DFT results

Task: estimate the DFT-r2SCAN result for Sr4Rh2TiO9 [P321, trigonal].
Answer: effective mass of electrons in the (001) plane 22 mₑ and me*[001] 1.9 mₑ

Q: What does DFT-r2SCAN give for TiPdZnAl [F-43m, cubic]?
A: The density of states at the Fermi level is 0.45 per eV per atom.

Q: What does r2SCAN+rVV10 give for La4GeBiTe2 [P2/m]?
A: The C11 is 96.2 GPa, the C12 is 29.5 GPa, the C13 is 43.5 GPa, the C22 is 101 GPa, the C23 is 44.5 GPa and the C33 is 86.2 GPa.

Q: What does r2SCAN+U+rVV10 give for TlMgTiBr6 [Cc, monoclinic]?
A: The me* along b is 5.9 mₑ, the effective mass mn* for electrons 9° away from the a axis is 9.0 mₑ and the conduction-band effective mass at 9° from the normal to the (001) plane is 12 mₑ.

Q: What does DFT-r2SCAN give for LaRhCuSn2 [P4/nmm, tetragonal]?
A: The N(EF) including spin-orbit coupling is 0.47 per eV per atom.

Task: estimate the DFT-r2SCAN result for Pd2TaGa [P4/mmm, tetragonal].
Answer: unscreened Drude ħω_p 6.12 eV, minimum unscreened ħω_p over polarizations 5.64 eV, lowest bulk plasmon energy 12.55 eV, localized surface plasmon resonance quality factor −ε1/ε2 at 633 nm 0.39, αs (opaque sample) 37 % and light transmittance τv of a 10 nm layer 35 %

Q: What does DFT-r2SCAN give for Y2Ga3Al [Cm, monoclinic]?
A: The ε″ (interband, 0.5 eV) is 55, the ε″ (interband, 0.75 eV) is 38, the ε″ (interband, 1 eV) is 29, the ε″ (interband, 1.25 eV) is 24, the ε″ (interband, 1.5 eV) is 22 and the ε″ (interband, 2 eV) is 20.

Q: What does DFT-r2SCAN give for ScAu4Zn2Al [R-3m, rhombohedral]?
A: The resistivity × MFP, worst axis is 11.1 ×10⁻¹⁶ Ω m².

Task: estimate the DFT-r2SCAN result for Pd3Pt2Zn3 [Immm, orthorhombic].
Answer: resistivity × MFP, worst axis 15.5 ×10⁻¹⁶ Ω m²

Q: What does DFT-r2SCAN give for K2ZrGe2O7 [C2/c, monoclinic]?
A: The electron effective mass along a is 0.44 mₑ, the me* along b is 0.49 mₑ and the effective electron mass along c* is 0.68 mₑ.

Task: estimate the DFT-r2SCAN result for Pd9Au2In [P4/mmm, tetragonal].
Answer: formation enthalpy -0.21 eV atom⁻¹

Q: What does r2SCAN+rVV10 shifted to the HSE06 gap give for Rb3LaCe2Te6 [C2/m, monoclinic]?
A: The refractive index at 589 nm normal to the ab plane is 2.24, the real part of the refractive index for E ∥ b at 589 nm is 2.39 and the na(589 nm) is 2.39.